Li5Nb5Rh5Tl2In3 in R3m by r2SCAN+rVV10 → density 9.35 g cm⁻³, formation energy with respect to competing phases 42 meV atom⁻¹, crystal binding energy relative to isolated atoms 4.54 eV atom⁻¹
CdSb2 in P2_1/c by AMSET without the carriers' screening of phonons (r2SCAN's bands fitted to HSE06's, with spin-orbit coupling) → hole mobility at 300 K (AMSET) 297 cm²/(V s), Seebeck coefficient calculated with AMSET at 300 K and a hole concentration of 10¹⁹ cm⁻³ 229 μV K⁻¹, AMSET-calculated p-type mobility at 300 K along the axis with the second-highest mobility 146 cm²/(V s), hole POP scattering rate at 300 K (undoped crystal) 20.3 per ps, polar optical phonon (POP) fraction of intrinsic hole scattering at 300 K 85 %, p-type conductivity at p = 10¹⁹ cm⁻³ and 300 K (AMSET) 282 S/cm
RbTe2O6 in C2/m by r²SCAN → ion-clamped dielectric constant (r²SCAN) 4.35
Ir2CdSe4 in P-3m1 by r²SCAN → modulus of elasticity in shear 19 GPa, Young's modulus of elasticity 52 GPa
PdO2 in Pnnm by r2SCAN+rVV10 → cell volume per atom 10.3 Å^3/atom
Fe3Pt in Immm, (114) surface by r²SCAN → surface formation energy 2.27 J m-2
GaRh3S6 in P21, wavelength: 248 by HSE06 with independent particles → α_HSE06(248 nm) 117.32 per μm, HSE06 high-frequency dielectric constant in the independent-particle approximation 13.16
TlAu2Na in Pmma by r²SCAN → density 11.14 g cm⁻³, formation energy with respect to competing phases 58 meV atom⁻¹, crystal binding energy relative to isolated atoms 2.73 eV atom⁻¹, D(E_F) 0.31 per eV per atom
PdFeP in P-62m by r²SCAN → density 8.39 g cm⁻³, formation energy with respect to competing phases 50 meV atom⁻¹, crystal binding energy relative to isolated atoms 4.44 eV atom⁻¹, D(E_F) 0.47 per eV per atom
LaNiBi in F-43m by r²SCAN → density 8.96 g cm⁻³, formation energy with respect to competing phases 115 meV atom⁻¹, crystal binding energy relative to isolated atoms 4.38 eV atom⁻¹
SnMgRb2Te4 in I-42m, temperature: 300 by HSE06 → lattice thermal conductivity along the c axis at 300 K (BTE, HSE06) 1.36 W/m-K
HfTiO4 in I41/a by r²SCAN → cell volume per atom 10.6 Å^3/atom